Simulation summary

Crystal; System; Method; Remark; Electron affinity E_vac − E_C (bulk E_C, avg. of both faces) [eV]
isolated slab with 5 metal-atom layers built from bulk P42/nmc HfO2 in the (101) orientation; indices defined for lattice constants 3.6, 3.6, 5.2 Å, nothing adsorbed; one-shot HSE06 on r2SCAN+rVV10 orbitals and geometries; "not checked against measurements; it may have no barrier to the lower form; only metastable; the k-mesh can miss a band edge"; 2.04